Compound & Space group & Case & Theory & Result \\
\hline
hexagonal AlN (aluminum nitride) & P6₃mc, #186 & Cr substituting for Al at a mixed (a+c) threading dislocation, b = 1/3⟨11-23⟩, line direction [0001], slip plane (11̄00), lowest-energy core found, one defect every 10.0 Å along the line & r2SCAN meta-GGA & distance from Cr to its nearest atom (in the bulk, charge 0) 1.96 Å; Löwdin charge of Cr (in the bulk, charge 0) 1.32 e; Hirshfeld moment of Cr (in the bulk, charge 0) 2.60 μB; relaxation volume (in the bulk, charge 0) 2.9 Å³ \\
cubic Si (silicon) & Fd3̄m, #227 & Cr substituting for Si at the 30° Shockley partial, Burgers vector 1/6⟨112⟩, line along ⟨110⟩, glide plane (111), core structure: glide set, with its core atoms paired along the line, one defect per 15.4 Å of line & r2SCAN meta-GGA & distance from Cr to its nearest atom (in the bulk, charge 0) 2.41 Å; Löwdin charge of Cr (in the bulk, charge 0) 0.72 e; Hirshfeld moment of Cr (in the bulk, charge 0) 2.75 μB; relaxation volume (in the bulk, charge 0) 3.4 Å³ \\
cubic GaAs (gallium(III) arsenide) & F4̄3m, #216 & Cr on Ga's site at the As core of the perfect 60° dislocation, Burgers vector 1/2⟨110⟩, line along ⟨110⟩, glide plane (111), core structure: glide set, with a 5/7 ring and a single period, one defect per 16.0 Å of line & r2SCAN meta-GGA & distance from Cr to its nearest atom (at the core, charge 0) 2.41 Å; Löwdin charge of Cr (at the core, charge 0) 0.84 e; Hirshfeld moment of Cr (at the core, charge 0) 3.20 μB; distance of its best site from the core's centre (charge 0) 2.1 Å; excess Voronoi volume of its best site in the clean core (charge 0) -1.8 % \\